Simulation summary

- Cd3Zn2S4Te [Cm, monoclinic], Mn substituting for Zn (next to 1 S and 3 Te), site fraction 1/6: LDA energy of substitution 1.45 eV
- Cd5HgS6 [Pm], In substituting for Cd (site 1 of 5), 1 in 10: PET-MAD-S 1.6+D3(BJ) (machine-learned potential) energy of substitution 0.27 eV
- Hf2CN [P4/mmm, tetragonal], Cl substituting for N, site fraction 1/8: revTPSS (remark: doubtful: it includes the strain energy of another functional's geometry) energy of substitution 4.10 eV
- InP [I-4m2, tetragonal], Sn substituting for In, +2% biaxial strain in the (001) plane, 1/16 doping: PBE+D3 (remark: doubtful: it includes the strain energy of another functional's geometry) energy of substitution 0.79 eV
- NbMoAl6 [P4/mmm, tetragonal], Ge substituting for Al (next to 8 Al and 4 Mo), site fraction 1/24: r2SCAN (remark: doubtful: it includes the strain energy of another functional's geometry) energy of substitution 1.15 eV
- Be5Fe2Al4 [C2/m], Li substituting for Be (site 3 of 3), 1 in 15: PBE energy of substitution 1.02 eV
- NbMo3CN3 [P3m1, trigonal], S substituting for N (site 2 of 3), site fraction 1/12: PBEsol energy of substitution 1.74 eV
- Hf3Ge2 [P4/mbm, tetragonal], Al substituting for Ge, site fraction 1/12: PBEsol energy of substitution 1.07 eV
- CdSnP2 [R3m, rhombohedral], Sb substituting for Sn, site fraction 1/7: PBE energy of substitution 0.87 eV
- 4H-ZnS [P63mc], P substituting for S (site 2 of 2), 1 in 16: PET-OMat-S (machine-learned potential) energy of substitution 2.01 eV
- wurtzite CdS, In substituting for Cd, site fraction 1/18: r2SCAN energy of substitution 1.02 eV
- SnSi4C5 [R3m], Ga substituting for Si (site 4 of 4), 1 in 16: PBEsol (remark: doubtful) energy of substitution 1.91 eV
- K2NiF4-type Rb2MgF4 [I4/mmm, tetragonal], Au substituting for Mg, site fraction 1/5: PET-OMat-S (machine-learned potential) energy of substitution 8.51 eV
- spinel Mg2SiO4, Sb substituting for Si, site fraction 1/4: SevenNet-0 (machine-learned potential) energy of substitution 5.11 eV
- ThCr2Si2-type BaRu2As2 [I4/mmm, tetragonal], P substituting for As, site fraction 1/10: PBE energy of substitution -0.68 eV
- HfTiN2 [P4/mmm, tetragonal], Se substituting for N (next to 2 Hf and 4 Ti), site fraction 1/16: PBEsol energy of substitution 4.00 eV
- B2 NiAl [Pm-3m], Mn substituting for Al, 1 in 16: MACE-MPA-0 (machine-learned potential) energy of substitution 1.03 eV
- defect chalcopyrite ZnGa2S4, Si substituting for Ga (site 1 of 2), site fraction 1/10: WC (remark: doubtful: it includes the strain energy of another functional's geometry) energy of substitution 1.96 eV
- CrB-type CaSi, Sb substituting for Si, site fraction 1/16: PET-MAD-S 1.6 (machine-learned potential) energy of substitution -0.45 eV
- CdMg5Te6 [C2, monoclinic], Al substituting for Mg (site 3 of 3), site fraction 1/15: LDA energy of substitution 1.31 eV
- MoTaS3Se [P3m1, trigonal], I substituting for Se, site fraction 1/4: r2SCAN+rVV10 (remark: doubtful: it includes the strain energy of another functional's geometry) energy of substitution 0.99 eV
- LaTa3O9 [C2/m, monoclinic], Cl substituting for O (site 2 of 7), site fraction 1/18: SevenNet-0 (machine-learned potential) energy of substitution 2.69 eV
- simple cubic Ge, substitutional Si, site fraction 1/32: PBEsol (remark: doubtful: it includes the strain energy of another functional's geometry) energy of substitution 0.34 eV
- Ta2NbC2 [R-3m, rhombohedral], Hf substituting for Ta, site fraction 1/14: PBE energy of substitution -0.38 eV
- rock salt AgCl [Fm-3m, cubic], Cd substituting for Ag, site fraction 1/16: PBEsol (remark: doubtful) energy of substitution -0.09 eV
- Ge2Si3 [C2/m, monoclinic], In substituting for Ge (next to 1 Ge and 3 Si), site fraction 1/12: WC (remark: doubtful: it includes the strain energy of another functional's geometry) energy of substitution 0.97 eV
- Sn2GeSi [P3m1, trigonal], P substituting for Si (next to 4 Sn), site fraction 1/8: PBEsol energy of substitution 0.17 eV
- Ti3Nb2N5 [C2/m, monoclinic], O substituting for N (site 3 of 3), site fraction 1/15: SevenNet-l3i5 (machine-learned potential) energy of substitution -1.21 eV
- Cs3TaO8 [I-42m, tetragonal], Cl substituting for O (site 1 of 2), site fraction 1/16: r2SCAN energy of substitution -0.52 eV
- Al8Se5S3 [Pm], Ge substituting for Al (site 7 of 8), 1 in 16: r2SCAN+rVV10 (remark: doubtful: it includes the strain energy of another functional's geometry) energy of substitution 2.03 eV
- LiBC [P63/mmc, hexagonal], Ag substituting for Li, site fraction 1/18: PET-OMAD-S (machine-learned potential) energy of substitution 2.92 eV
- NiRu3Al4 [Im-3m, cubic], Co substituting for Ni, site fraction 1/4: PBEsol energy of substitution 0.44 eV